Calculated properties

N12 run on ordered YSi₁.₅Ge₁.₅ in Amm2, 1/1 SL finished: DOS near EF (about ±0.4 eV) = 0.323 states/eV per atom
r2SCAN meta-GGA run on Y2Hf4C3N3 in P2/c, 2 + 2 superlattice finished: DOS near EF (about ±0.4 eV) = 0.130 states/eV per atom
optB86b-vdW run on Ti3Pd in Pm-3n finished: DOS near EF (about ±0.4 eV) = 1.372 states/eV per atom
LAK run on OsRuN4 in P2/m, 1 + 1 superlattice finished: DOS near EF (about ±0.4 eV) = 0.372 states/eV per atom
rSCAN run on hexagonal VB₂ finished: DOS near EF (about ±0.4 eV) = 0.373 states/eV per atom
r2SCAN meta-GGA run on SrRh₂B₂ in Fddd finished: DOS near EF (about ±0.4 eV) = 0.222 states/eV per atom
DFT-LDA run on SrCaIr₂O₆ in C2/m, 2/2 SL finished: DOS near EF (about ±0.4 eV) = 0.531 states/eV per atom, highest spin magnetic moment among all atomic sites = 0.000 Bohr magnetons
vdW-DF run on V₂InC in P6₃/mmc finished: DOS near EF (about ±0.4 eV) = 0.702 states/eV per atom
WC run on LaCuHgAu in Amm2, 1/1 SL finished: DOS near EF (about ±0.4 eV) = 0.566 states/eV per atom
r²SCAN+rVV10 run on orthorhombic SrCuO₂ finished: DOS near EF (about ±0.4 eV) = 0.176 states/eV per atom
r2SCAN meta-GGA run on ZrTiNi₂Pd₂ in Cmmm, 1/1 SL finished: DOS near EF (about ±0.4 eV) = 0.716 states/eV per atom
r²SCAN+SOC run on Mo₃Rh in Pm3̄n finished: DOS near EF (about ±0.4 eV) = 1.136 states/eV per atom
DFT (PBEsol) run on Pt₂InGaSi₂ in P2₁/m, 2/2 SL finished: DOS near EF (about ±0.4 eV) = 0.324 states/eV per atom
AM05 run on WC-type MoN finished: DOS near EF (about ±0.4 eV) = 0.537 states/eV per atom
v2-sregTM run on SrNiS₃ in P6₃/mmc (remark: doubtful: the average over energy may be far from the value at the Fermi level itself, and can even change the other way) finished: DOS near EF (about ±0.4 eV) = 0.441 states/eV per atom
LAK run on La₂FeIrPd₂Sb₄ in P4mm, 1/1 SL finished: DOS near EF (about ±0.4 eV) = 0.563 states/eV per atom
DFT (PBEsol) run on Ti₆GeSb in C2/m, 2/2 SL finished: DOS near EF (about ±0.4 eV) = 1.027 states/eV per atom
HSE03 run on ZrVPt₄Ga₂ in P6̄m2, 1/1 SL finished: DOS near EF (about ±0.4 eV) = 0.338 states/eV per atom
DFT (PBEsol) run on TaCoCu₂ in Pmmn finished: DOS near EF (about ±0.4 eV) = 0.511 states/eV per atom
r2SCAN meta-GGA run on MnCo2Sn in P4/mmm finished: DOS near EF (about ±0.4 eV) = 0.742 states/eV per atom, DOS spin polarization near EF = -13.09 %, G_VRH = 88.94 GPa, modulus of elasticity (Hill average) = 223.1 GPa, c11 = 282.8 GPa, c12 = 68.10 GPa
v2-sregTM run on BaPdAgBiSb in Pma2, 2 + 2 superlattice finished: DOS near EF (about ±0.4 eV) = 0.413 states/eV per atom
r²SCAN+D4 run on Sr₂AlInBi₄ in P4/mmm, 1/1 SL (remark: doubtful: the k-mesh, or the interpolation on it, may be too coarse) finished: DOS near EF (about ±0.4 eV) = 0.472 states/eV per atom
DFT (PBEsol) run on Ti₅V in P6̄2m finished: DOS near EF (about ±0.4 eV) = 1.448 states/eV per atom
DFT (PBEsol) run on In4SeS in R-3m, 2 + 2 superlattice finished: DOS near EF (about ±0.4 eV) = 0.343 states/eV per atom
DFT-LDA run on TiS₂ in P6₃/mmc finished: DOS near EF (about ±0.4 eV) = 0.528 states/eV per atom
r²SCAN+D3(BJ) run on 1T-PtSe₂ in P3̄m1 finished: DOS near EF (about ±0.4 eV) = 0.214 states/eV per atom, G_VRH = 30.85 GPa, modulus of elasticity (Hill average) = 75.50 GPa, c11 = 183.0 GPa, c12 = 58.13 GPa, c13 = 29.89 GPa
vdW-DF-cx run on CrWNi₆ in P4/mmm, 1/1 SL finished: DOS near EF (about ±0.4 eV) = 1.511 states/eV per atom
vdW-DF-cx run on CaLaSe₂ in P4/mmm finished: DOS near EF (about ±0.4 eV) = 0.349 states/eV per atom
TM run on NbCuNi in Pma2, 2/2 SL finished: DOS near EF (about ±0.4 eV) = 1.307 states/eV per atom
DFT (PBEsol) run on NbMo₂Ru₃ in P6̄m2 finished: DOS near EF (about ±0.4 eV) = 0.997 states/eV per atom
HSE06 hybrid DFT run on YInAl2 in P4/mmm finished: DOS near EF (about ±0.4 eV) = 0.318 states/eV per atom
HISS run on La₂VWN₄ in Pmmm, 3/3 SL finished: DOS near EF (about ±0.4 eV) = 0.222 states/eV per atom